Q: What does r2SCAN give for WReCo4B2 [Amm2]?
A: The bulk modulus is 307 GPa.

Q: What does r²SCAN+rVV10 give for Zn3Sn3P4 [P-1]?
A: The net magnetic moment is 0.00 μB per atom.

Task: estimate the r2SCAN result for Ba2CuInS4 [Pna21].
Answer: density 4.67 g/cm³, energy above competing phases 18 meV/atom and cohesive energy 4.31 eV/atom

Q: What does r²SCAN+U give for LaCu₃AlTc₃O₁₂ [P2/c]?
A: The shear modulus is 108 GPa and the Young's modulus is 280 GPa.

Q: What does r2SCAN give for vanadium dioxide(B)?
A: The capacity on filling it with Li is 79 mAh/g and the largest strain on filling it with Li is 4.6 %.

Q: What does r²SCAN+U give for GeV₂O₄ [Fd3̄m]?
A: The volume is 10.7 Å³ per atom.

Q: What does r²SCANh give for Li₆Mg₆GaAlP₈ [P4̄2m]?
A: The formation energy is -0.85 eV per atom.

Task: estimate the r²SCAN+rVV10 result for Sb₃Te₅ [P2₁/m].
Answer: density 6.22 g/cm³, energy above competing phases 6 meV/atom and cohesive energy 2.73 eV/atom

Task: estimate the r²SCAN+rVV10 result for La2Sn2O5 [P21/m].
Answer: density 6.26 g/cm³, energy above competing phases 135 meV/atom and cohesive energy 5.96 eV/atom

Task: estimate the r2SCAN result for ScAl₃O₆ [Pbca].
Answer: volume 10.6 Å³ per atom

Task: estimate the PBEsol result for the TiTa₂W₂B₄C₃(0001) surface [P6̄m2].
Answer: surface energy 4.45 J/m²

Q: What does the RPA on the spins' coupling (on r²SCAN+U's orbitals) give for Cs₂NiFeO₄ [P1̄]?
A: The lead of parallel spins by the RPA is -359 meV per magnetic atom.

Q: What does r2SCAN give for TaNbO₄F₂ [P1]?
A: The density is 5.30 g/cm³ and the cohesive energy is 6.59 eV/atom.

Q: What does r2SCAN give for Cu6WO6F6 [R-3]?
A: The formation energy is -1.52 eV per atom.

Task: estimate the HSE06 result for CrPoAt [P2₁/m].
Answer: calculated band gap 0.97 eV

Task: estimate the r2SCAN result for CrFeAl₂ [Fm3̄m].
Answer: bulk modulus 127 GPa

Q: What does HSE06 give for KNbMoO₆ [P4₁]?
A: The calculated band gap is 4.11 eV.

Task: estimate the r2SCAN result for Ca₂ZnP₂ [Cmc2₁].
Answer: volume 21.9 Å³ per atom

Task: estimate the r2SCAN result for the (0001) surface of ThFe2 [P63/mmc].
Answer: surface energy 1.68 J/m²

Task: estimate the r2SCAN result for CaMnBeAs₂ [P3m1].
Answer: density 4.28 g/cm³, energy above competing phases 63 meV/atom and cohesive energy 3.75 eV/atom

Task: estimate the r2SCAN result for BeSiAsP [Cc].
Answer: bulk modulus 92 GPa

Q: What does r2SCAN give for Ba3CS [I41/amd]?
A: The volume is 41.3 Å³ per atom.

Q: What does r²SCAN+rVV10 give for HoMnPS [P6₃mc]?
A: The density is 5.43 g/cm³ and the energy above competing phases is 69 meV/atom.

Q: What does r²SCAN+rVV10 give for Fe₂(S₂)(SO₄)₂·22H₂O [P1̄]?
A: The bulk modulus is 24 GPa.